Simulation summary

Compound & Space group & System & Method & Remark & Result \\
\hline
Ag2 Ba1 Mg1 O8 V2 & P$\bar{3}$ & - & HSE06 & - & clamped-ion dielectric permittivity ε(∞) 3.93; n 1.98; birefringence δ 0.018; reflectivity below the band gap 0.109; electronic polarisability 22.4 Å³ per formula unit \\
Cl5 Cs3 Zn1 & I4/mcm & - & r2SCAN and r2SCAN+rVV10 & - & ε$_{s}$ 5.7 \\
MoO2Cl2·H2O & Pmn21 & - & r2SCAN and r2SCAN+rVV10 & signs depend on the cell's orientation & electronic contribution to the electro-optic coefficient r42 0.52 pm/V; electronic contribution to the electro-optic coefficient r33 0.75 pm/V; electronic contribution to the electro-optic coefficient r51 0.74 pm/V; electronic contribution to the electro-optic coefficient r13 0.55 pm/V; electronic contribution to the electro-optic coefficient r23 0.38 pm/V \\
elpasolite Rb2KBiF6 & - & holes & r2SCAN + spin-orbit coupling & - & peak thermoelectric power factor per relaxation time at room temperature 15 ×10¹⁰ W/(m K² s); peak thermoelectric power factor per relaxation time at 600 K 15 ×10¹⁰ W/(m K² s); peak thermoelectric power factor per relaxation time at 900 K 13 ×10¹⁰ W/(m K² s) \\
Ga2SbP & I-42d & holes & r2SCAN + spin-orbit coupling & The undoped crystal's own electrons and holes change the coefficient by 10 μV/K or more up to 10¹⁸ per cm³ at 900 K, and the second set's often at heavier doping and lower temperature too. Those values hang on the gap, and on giving electrons and holes the same relaxation time. r2SCAN usually makes a gap too narrow. HSE06 gives these bands a gap of 1.53 eV & maximum S²σ/τ at room temperature for abs(S) ≥ 100 μV/K 6.0 ×10¹⁰ W/(m K² s); maximum S²σ/τ at 600 K for abs(S) ≥ 100 μV/K 25 ×10¹⁰ W/(m K² s) \\
Bi1 Ga1 O3 & P4mm & - & r2SCAN & signs depend on the cell's orientation & second-harmonic generation coefficient d31 -5.98 pm/V; second-harmonic generation coefficient d33 -1.49 pm/V \\
Ni1 Sc3 Zn2 & P4/mmm & - & r2SCAN & - & ω$_{p}$ (E ∥ a) 5.0 eV; plasma energy along the c axis 4.5 eV \\
Cu3 Se3 Ta1 Te1 & R3m & - & r2SCAN & - & mean force-constant self-term for Cu 73 N/m; mean force-constant self-term for Ta 345 N/m; mean force-constant self-term for Te 142 N/m; mean force-constant self-term for Se 149 N/m \\
Ag1 C2 O6 Sc1 & C2/c & hole-type charge carriers & HSE06 + spin-orbit coupling & The holes are so heavy that they may hop rather than move in bands, which the calculation assumes & peak thermoelectric power factor per relaxation time at room temperature 8.1 ×10¹⁰ W/(m K² s); peak thermoelectric power factor per relaxation time at 600 K 7.9 ×10¹⁰ W/(m K² s); peak thermoelectric power factor per relaxation time at 900 K 7.0 ×10¹⁰ W/(m K² s) \\
Se1 Sn1 & P2$_{1}$/m & - & r2SCAN & The slope is steeper than 3 meV/K, far beyond any that we have tested, so it's doubtful; By 300 K the gap moves by over half of itself, which is too much for a theory of second order & one-dimensional √⟨u²⟩ for Se at 0 K 4.7 pm; one-dimensional √⟨u²⟩ for Se at room temperature 11.9 pm; one-dimensional √⟨u²⟩ for Sn at 0 K 4.7 pm; one-dimensional √⟨u²⟩ for Sn at room temperature 13.5 pm \\
GaIrSe3 & Pnma & - & r2SCAN & - & centre of the most intense infrared absorption band 237 cm-1; absolute infrared intensity of the most intense band 106 km/mol; summed IR intensity ΣI_IR 430 km/mol; highest polar longitudinal optical phonon frequency 290 cm-1 \\
Co2 O12 Y5 & P1 & - & r2SCAN+U & - & lattice vibrational free energy at 50 K 67 meV/atom; lattice vibrational free energy at 100 K 66 meV/atom; lattice vibrational free energy at 200 K 59 meV/atom; lattice vibrational free energy at 298 K 45 meV/atom; lattice vibrational free energy at 600 K -36 meV/atom; lattice vibrational free energy at 1000 K -197 meV/atom \\